Calculated properties

Compound  Space group  Case  Theory  Remark  Result
CH<sub>2</sub>CHCH<sub>2</sub>(ads) → CH<sub>2</sub>CCH<sub>2</sub>(ads) + H(ads) on NiSi<sub>2</sub>(111) (Si termination, Ni precoverage 15.6 nm⁻²)  -  1.15 nm² cell  optB88-vdW//rev-vdW-DF2  not checked against measurements  ΔE of reaction with adsorbates at infinite separation 0.95 eV
a-In–Ga–Zn–O with cation ratio In:Ga:Zn = 2:1:3  -  In atom (bonded to 4 O and 1 H; to 4 O without the defect; 1.96 Å from the defect) at interstitial H (charge -1; as H on metal; nearest metals In at 1.9 Å, In at 2.0 Å, In at 3.0 Å, Zn at 3.5 Å and Zn at 3.6 Å)  r²SCAN  not checked against measurements; a learned potential made the glass; usually not the lowest form at this charge; includes a lasting rearrangement of the glass; without the cell's charged background, about 0.2 eV higher per unit of positive charge; with the core hole its sign may differ  initial-state In 1s core-level binding energy shift relative to the In average in the defect-free film 0.03 eV; initial-state indium 1s core-electron binding energy minus that of the same atom without the defect -0.24 eV
the sublimation BiBr3(s) → BiBr3(g)  -  layered structure, space group C2/m, 2 formula units per primitive cell  PBE0-D4//rev-vdW-DF2  the same calculation in rev-vdW-DF2 missed its lab check on differences between like compounds  sublimation energy excluding zero-point and thermal contributions 141.0 kJ mol⁻¹; ΔH<sub>subl</sub> at T = 298 K 136.1 kJ mol⁻¹; D4 dispersion correction to the static sublimation energy 83.4 kJ mol⁻¹
amorphous Ga-Zn oxide (Ga:Zn = 1:1)  -  O atom (bonded to 2 Ga and 1 Zn; to 2 Ga and 2 Zn without the defect; 2.76 Å from the defect) at an O vacancy holding two H (charge +2; as one H on metal and a hydroxyl; the missing O was bonded to 2 Ga and 1 Zn; nearest metals Ga at 1.5 Å, Zn at 2.4 Å, Ga at 2.5 Å, Zn at 3.1 Å and Zn at 3.3 Å)  HSE06 on r2SCAN geometries  such values missed their lab check; a learned potential made the glass  ¹⁷O quadrupole coupling C_Q (eQV_zz/h) 4.78 MHz
a free-standing (101) film of 8 cation layers cut from polar orthorhombic (Pca21) Hf0.5Zr0.5O2  -  polar axis c, Hf and Zr in alternate planes, 1×2 cell, with 3 × (F⁻ added on the positive face and O replaced by F on the negative face) per 74 Å² cell  LDA on r2SCAN+rVV10 geometries  not checked against measurements; includes the effect of the field from its faces' net charge; the bare film is only metastable  surface charge-pair formation energy E<sub>f</sub> with respect to the clean film (per pair, HF in, H<sub>2</sub>O out, favorable if negative) -3.294 eV
diamond cubic Si  Fd-3m  Au on Si's site next to interstitial Li, charge 0, spin 1, about C3v symmetry, nucleus: Si with 4 Si at 2.36 Å, 5.95 Å from the atom with the most spin, mean of 6 alike  HSE06  the ground state is unsure  net spin within the atom's Voronoi cell 0.032 electrons; s contribution to the site's PAW-sphere spin magnetisation 0.003 electrons; p-projected spin magnetization within the atom's PAW sphere 0.013 electrons; d contribution to the site's PAW-sphere spin magnetisation 0.001 electrons
elementary step *PF → *F + *P on the Al/Ru-terminated (110) surface of RuAl  -  -  r2SCAN+rVV10//rev-vdW-DF2  the same calculation in rev-vdW-DF2 missed its lab check; the slab's lower magnetic state isn't used  E<sub>a</sub> from the adsorbed reactant 0.10 eV
bare GaN(10-10)  -  ordered monolayer of the carboxylic acid C13H23F3O2 (R-COOH → RCOO* + H*, R = 12,12,12-trifluorododecyl, H* on a surface anion), 4.06 molecules per nm², 2 per cell  rev-vdW-DF2  this kind of calculation missed its lab check  z<sub>max</sub>(molecules) − z<sub>max</sub>(uncoated surface), excluding H atoms 15.1 Å
MgZn<sub>7</sub>Se<sub>8</sub>  F-43m, cubic  Ag in an interstitial position (Ag<sub>i</sub>), an ordered alloy  r2SCAN with HSE06 band edges + a hydrogenic model with r2SCAN's band mass  a lower state may be missing; less sure for a partly filled d or f shell; the host's gap may be too narrow  (1+/0) level relative to the valence band maximum 2.47 eV; (1+/0) level's depth below the conduction band minimum 0.02 eV
CH3 adsorbed on Ni-terminated δ-Ni2Si(100) (axes b < a < c) precovered with 13.4 Si per nm²  -  1.05 nm² cell  rev-vdW-DF2  the surface itself rearranges  q<sub>Bader</sub>(ads) -0.64 e; ΔΦ<sub>ads</sub> -0.35 eV; ω<sub>max</sub> of the adsorbate (harmonic) 3018 cm^-1
low-density amorphous structure of InGaZnO<sub>4</sub> at 5.53 grams per cubic centimetre  -  O atom (bonded to 2 Ga and 1 Zn; to 1 Ga and 3 Zn without the defect; 2.83 Å from the defect) at interstitial H (charge -1; as H on metal; nearest metals Ga at 1.5 Å, Ga at 2.7 Å, Ga at 2.8 Å, Ga at 3.2 Å and Zn at 3.3 Å)  r²SCAN  not checked against measurements; a learned potential made the glass; usually not the lowest form at this charge; includes a lasting rearrangement of the glass; without the cell's charged background, about 0.2 eV higher per unit of positive charge; with the core hole its sign may differ  initial-state O 1s core-level binding energy shift relative to the O average in the defect-free film 0.03 eV; initial-state oxygen 1s core-electron binding energy minus that of the same atom without the defect -0.02 eV
amorphous ternary oxide containing gallium and zinc in a mole ratio of 5 to 1  -  mean spectrum of 8 random O atoms, defect-free, quenched sample 5, 1 eV broadening, energy scale calibrated to ZnO's measured peak  LAK with a full core hole on r2SCAN geometries  such values missed their lab check; a learned potential made the glass  E<sub>onset</sub> (O K-edge, σ = 0.25 Mb) 532.71 eV; spectral centroid E<sub>c</sub> of the oxygen K-edge absorption in the range 528 to 548 eV 538.81 eV; O K-edge XAS peak position (only peak) 534.7 eV